Calculated properties

B2SO6 (Cc), (010) surface by r²SCAN+rVV10 => ionization energy 8.64 eV
(10-10) Cu3Ta7O19 surface (P6_3/m, hexagonal) by DFT (r2SCAN) => ionization energy 6.26 eV
SmAlO3 (Pnma), (112) surface by DFT (r2SCAN) (remark: 4f levels left out) => ionization energy 6.68 eV
(010) LiPaO3 surface (Cmcm, orthorhombic) by DFT (r2SCAN) => ionization energy 5.00 eV
(010) BiTaO4 surface (P-1, triclinic) by DFT (r2SCAN) => ionization energy 5.79 eV
(021) Y3AuO6 surface (Cmmm, orthorhombic) by DFT (PBEsol) => ionization energy 5.36 eV
MgAl2SiN4 (I-42m), (102) surface by DFT (r2SCAN) => ionization energy 5.17 eV
(10-10) langasite-type Sr3Ga2Ge4O14 surface by DFT (r2SCAN) => ionization energy 5.67 eV
(010) Zn3Se2S surface (Imm2, orthorhombic) by r²SCAN+rVV10 => ionization energy 6.05 eV
(0001) InSiS surface (R-3m, rhombohedral) by r²SCAN+rVV10 => ionization energy 6.23 eV
MgSnP2 (I-42d), (110) surface by r²SCAN+rVV10 => ionization energy 5.69 eV
(001) SrSO4 surface (I4_1/a, tetragonal) by DFT (r2SCAN) => ionization energy 7.06 eV
KScSe2 (R-3m), (10-14) surface by DFT (r2SCAN) => ionization energy 4.80 eV
(0001) CaPTe3 surface (R-3, rhombohedral) by r²SCAN+rVV10 => ionization energy 6.05 eV
(001) LuHfTaN4 surface (Pnma, orthorhombic) by DFT (r2SCAN) => ionization energy 5.21 eV
PbHgS2 (R-3m), (10-14) surface by r²SCAN+rVV10 => ionization energy 4.70 eV
(001) ordered Ba0.5Ca0.5H2 surface (P4/nmm, tetragonal) by DFT (r2SCAN) => ionization energy 3.36 eV
YOCl (Pmmn), (001) surface by DFT (r2SCAN) => ionization energy 8.61 eV
(10-14) SrCa(CO3)2 surface (R-3, rhombohedral) by DFT (r2SCAN) => ionization energy 5.93 eV
(01-1) Fe2Cr3O12 surface (P-1, triclinic) by r²SCAN+U+rVV10 => ionization energy 7.95 eV
BaZrTeO6 (P312), (0001) surface by DFT (r2SCAN) => ionization energy 4.78 eV
(0001) Sc2Te3 surface (R-3m, rhombohedral) by r²SCAN+rVV10 => ionization energy 5.64 eV
(001) Ba5SrMg2Si4O16 surface (P2/c, monoclinic) by DFT (r2SCAN) => ionization energy 5.44 eV
Sc3AsS3 (I4132), (100) surface by DFT (r2SCAN) => ionization energy 5.08 eV